Calculated properties

## Al5 Rh1 Ru4 (110) (P4/m, tetragonal), film thickness 9.4 Å
r²SCAN+SOC results
electron work function: 4.2 eV

## K1 Li2 Sb1 Se4 (I-42m, tetragonal), Bi_Se center, 1 of 16 replaced
rSCAN results
remark: doubtful: it includes the strain energy of another functional's geometry
energy of substitution: 1.9 eV

## Eu1 Ge3 Ni1 (I4mm, tetragonal)
r2SCAN results
electronic DOS in a window of about ±0.2 eV centered on the Fermi energy: 0.501 states/eV per atom
spin polarization around the Fermi energy: 37.14 %
maximum local spin moment: 6.801 μ_B

## K2H2AlOF5 (Cmcm), In substituting for Al, 1 in 4
r2SCAN results
calculated widest DOS gap near the Fermi level EF: 6.005 eV
calculated gap between the highest occupied and lowest unoccupied levels: 6.005 eV

## Li1 O6 Sc1 Si2 (C2/c, monoclinic), P_O center (4-fold site), 1 of 24 replaced
HSE06 results
unit-cell edge length a: 10.05 angstrom
unit cell dimension b: 9.009 angstrom
lattice parameter c: 5.380 angstrom
mean dopant–nearest-neighbour distance: 2.129 angstrom
per-atom volume change ΔV/V0: 3.496 %

## MgCdSeTe (Cc), (010) surface, 4.4 Å film
PBEsol results
surface energy: 0.3 J m⁻²

## Ca2 Mg1 Pd4 Sb3 (P-4m2, tetragonal)
GAM results
electronic DOS in a window of about ±0.4 eV centered on the Fermi energy: 0.482 states/eV per atom

## Mg1 Pb1 Se2 (R3m, rhombohedral), Bi_Mg center, 1 of 7 replaced
optB88-vdW results
calculated widest DOS gap near the Fermi level EF: 0.482 eV
calculated gap between the highest occupied and lowest unoccupied levels: 0.000 eV

## As2 In4 P1 Sb1 (100) (I-42m, tetragonal), film thickness 6.1 Å
r2SCAN results
surface energy: 0.7 J m⁻²

## Cs1 Li1 Pb1 Se2, (001) film, around 10 Å in thickness, indices relative to the ordered structure's axes, outermost Cs exchanged for Rb
LDA (VWN) results
calculated minimum direct energy gap: 1.562 eV

## Ga1 Rh1 Zr4 (I422, tetragonal), neutral Oᵢ center, 24 atoms/cell
BLYP results
electronic DOS in a window of about ±0.4 eV centered on the Fermi energy: 1.049 states/eV per atom

## HfTaNb2S8 (C2/m), sheet, 1 layer
MS0 results
calculated band gap: 0.0 eV

## Mg1 Se2 Te1 Zn2 (Imm2, orthorhombic)
HSE06 results
calculated minimum direct energy gap: 2.141 eV

## monoclinic indium vanadate (C2/m, monoclinic), Al_In center (site 1 of 2), 1 of 4 replaced
r2SCAN results
calculated widest DOS gap near the Fermi level EF: 3.245 eV
calculated gap between the highest occupied and lowest unoccupied levels: 3.245 eV

## Hf1 Se2 Sn1 Te2 (C2/m, monoclinic)
HSE06 results
electronic DOS in a window of about ±0.2 eV centered on the Fermi energy: 0.315 states/eV per atom

## ScFe4As2 (P42/mnm), (100) surface, 10.4 Å film
PET-OMat-S (machine-learned potential) results
surface energy: 1.5 J m⁻²

## Fr2NaLi3P2 (Pm)
r2SCAN results
atomic volume: 28 Å3/atom

## Ge2 Y1 Zn2 (110) (Cmcm, orthorhombic), film thickness 7.8 Å
HSEsol results
calculated band gap: 0.0 eV

## YC3O6H3 (R3m), neutral H vacancy, 26-atom cell
PBEsol results
total spin magnetic moment of the cell: 1 μ_B
maximum local spin moment: 0.218 μ_B

## KNa2VO4, (100) film, about 14 Å thick (on the ordered crystal's own axes), with S for the outermost O
PBEsol results
EA: 4.3 eV

## 3R-silver indium oxide, Zr_Ag center, 1 of 16 replaced
HSE06 results
calculated widest DOS gap near the Fermi level EF: 1.159 eV
calculated gap between the highest occupied and lowest unoccupied levels: 0.000 eV
experiment: undoped AgInO2 (α, delafossite, R-3m): band gap = 1.92 eV

## Ir4Co (I4/m), (110) surface, 12.6 Å film
PBEsol results
nearest-neighbor distance averaged over all atoms: 2.571 angstrom
slab thickness d between the centres of the outermost atoms: 11.38 angstrom
shortest interatomic distance: 2.501 angstrom

## Ag5In3 (P3m1), Ni substituting for Ag (site 3 of 5), 1 in 20
PBEsol results
energy of substitution: 1.0 eV

## TaAsO5, (100) film, about 10 Å thick (on the ordered crystal's own axes), with Se for the outermost O
HSE06 results
valence band maximum below the vacuum level: 6.1 eV